DFT results

Q: What does r2SCAN give for AgCu2O4 (space group Imma, orthorhombic) (-1.5% (010) biaxial strain)?
A: The calculated band gap is 0.00 eV.

Q: What does G0W0+BSE give for BiHg2O6Sb (space group R-3, rhombohedral)?
A: The ground-state direct-exciton binding energy is 0.343 eV, the spectral position of the lowest-energy bright exciton is 2.623 eV, the photon energy at which the absorption coefficient reaches 10 μm⁻¹ is 2.509 eV, the R(589 nm) is 23.42 % and the n at 589 nm is 2.875.

Task: estimate the PBEsol result for CaO12Zn7 (space group Im-3, cubic) (+2% (001) biaxial strain).
Answer: calculated band gap 0.00 eV

Q: What does MACE-MPA-0 (machine-learned potential) give for Hf2SiNi4Ge4 (space group Immm)?
A: The E_form is -0.38 eV atom⁻¹.

Task: estimate the LDA result for C2N2O6S2 (space group C2/c, monoclinic) (at a pressure of 3 GPa).
Answer: calculated band gap 3.61 eV

Task: estimate the r2SCAN result for AuFePd4 (space group Pmmm, orthorhombic) (magnetic ordering: 90° spiral).
Answer: maximum local spin moment 3.544 Bohr magnetons and energy referenced to the calculation started from parallel spins 79.90 meV per Fe atom

Task: estimate the r2SCAN result for C3HfN3Zr5 (space group Cm, monoclinic) (-1.2% (001) biaxial strain).
Answer: DOS within ~0.4 eV of EF 0.272 states/eV per atom, strain energy per atom 5.629 meV per atom and average in-plane normal stress (+ tensile, − compressive) -6.053 GPa

Q: What does rMS-RPBEl give for Ag2AlBaSe4 (space group I-42m, tetragonal)?
A: The DOS within ~0.2 eV of EF is 0.364 states/eV per atom.